Computed values

According to r2SCAN+rVV10 on rescaled r2SCAN geometries, migration of the S interstitial in NTi (space group Fm-3m, cubic) (resting state: S_N + kicked-out N) (remark: not checked against measurements; the small cell strains the interstitial, raising its energy; the small cell strains the saddle, raising its energy) has an E_m (3D diffusion, without ZPE) of 2.96 eV and an E_m for 3D diffusion (incl. r2SCAN ZPE) of 2.94 eV.
According to ωB97M-V//PBE0-D3(BJ), the gas-phase reaction SiF3(OEt) → SiHF3 + MeCHO (remark: not checked against measurements) has a ΔrH(298 K) of 176.9 kJ mol⁻¹, a Gibbs free energy of reaction at 298 K and 1 bar of 128 kJ mol⁻¹, a Gibbs free energy of reaction at 500 K and 1 bar of 93 kJ mol⁻¹ and a Gibbs free energy of reaction at 700 K and 1 bar of 58 kJ mol⁻¹.
At the HSE06 on r2SCAN geometries level, an O atom (bonded to 2 In and 1 Ga at 1.79 to 2.13 Å) in amorphous In-Ga-Zn oxide (In:Ga:Zn = 2:1:1) (defect-free, quenched sample 5) (remark: such values missed their lab check; a learned potential made the glass) shows a ¹⁷O QCC (C_Q) of 4.96 MHz.
At the PBEsol level, F on O's site in a stack of amorphous Al2O3 between TaN(001) electrodes with 4.8 more O per nm² (distance to the outermost electrode plane 2.1 Å, interface 1, neighbours: 2 Al, 1 Ta, sheet density 8.0×10¹³ cm⁻²) (remark: one site in one model) shows a number of electrons the electrode gains from the defect, from Bader analysis of 0.38 and an atoms-in-molecules (AIM) net charge on the fluorine atom of -0.87 e.
According to ωB97M-V//ωB97X-D3(BJ), the gas-phase dissociation GaMe3(AsH3)⁻ → GaMe2(AsH3) + CH3⁻ (remark: not checked against measurements; the ion is at best metastable; a dipole-bound anion wouldn't show in this basis) has a dissociation energy at 0 K of 3.15 eV.
According to HSE06, Ge_As in cubic AsIn (space group F-43m, cubic) (q = -1) has a Ge–In distance to the 4 nearest In neighbors of 2.58 angstrom and a Ge–In stretching force constant for the 4 nearest In neighbors of 6.8 eV/Å².
According to r²SCAN, an O vacancy with added F near the interface of SiO2 on Si0.75Ge0.25(001) strained to Si (1.8 Å into the amorphous SiO2 from interface 1) (remark: one site in one model; the same calculation in HSE06 missed its lab check) has a thermodynamic charge-state transition energy (0/-1) from the valence band top of Si0.75Ge0.25 of 0.52 eV.
At the optB88-vdW//r2SCAN+rVV10 level, the reaction Hf(NMe2)4 → C8H23HfN4* + H* (by C-H scission; Hf(NMe2)4 = tetrakis(dimethylamido)hafnium) at a full inhibitor layer of butanoic acid (bound by nPrCOOH → C4H7O* + O* + ½ H2; 4.0 per nm²) on bare W(110) (1.48 nm² cell) (remark: not checked against measurements; a product has no bond to the surface, and might desorb) shows a reaction energy to the adsorbed products, relative to the separated reactants of -0.52 eV.
At the r²SCAN level, an O atom (bonded to 1 Ga and 3 Zn; to 1 Ga and 2 Zn without the defect; 2.74 Å from the defect) at interstitial H (charge -1; as H on metal; nearest metals Zn at 1.6 Å, Zn at 1.8 Å, In at 2.7 Å, Zn at 3.2 Å and Zn at 3.6 Å) in a-InGaZnO4 (cooling rate 270 K/ps) (remark: not checked against measurements; a learned potential made the glass; the structure isn't a minimum in HSE06; usually not the lowest form at this charge; without the cell's charged background, about 0.2 eV higher per unit of positive charge; with the core hole its sign may differ) shows an initial-state oxygen 1s core-electron binding energy minus its mean value in the film without defects of 0.06 eV and an O 1s binding energy shift in the initial-state approximation, relative to the same atom without the defect of -0.11 eV.
According to PBEsol, O_i in AlZr (space group Cmcm, orthorhombic) (remark: not checked against measurements) has an E_f − E_f,min for O sites, Zr-rich limit bounded by zero native defect formation energy of 0.00 eV, an E_f − E_f,min for O sites, Al-rich limit bounded by zero native defect formation energy of 0.00 eV and a ΔE_f relative to the most stable O site (midpoint chemical potentials) of 0.00 eV.
According to ωB97M-V//ωB97X-D3(BJ), gaseous MoHCl (name: chlorohydridomolybdenum) has a Mo 5s AO contribution to the excess-electron MO (optimized anion) of 51 %, a Mo 4d AO contribution to the excess-electron MO (optimized anion) of 46 % and a r_rms (added-electron orbital, anion at its optimized geometry) of 1.8 angstrom.
According to HSEsol, a nearest-neighbor V_Ge–As_Ge pair in rutile GeO2 (space group P42/mnm, tetragonal) (minimum-energy configuration at every charge state) (remark: not checked against measurements) has a minimum principal component of the elastic dipole tensor, charge state -3, Fermi level at the valence band maximum (positive for expansion) of 2.9 eV, a middle eigenvalue of the elastic dipole tensor, charge state -3, E_F at the valence band maximum (positive for lattice expansion) of 8.4 eV and a largest elastic dipole eigenvalue at charge -3, Fermi energy at the valence-band maximum (positive if the lattice expands) of 12.6 eV.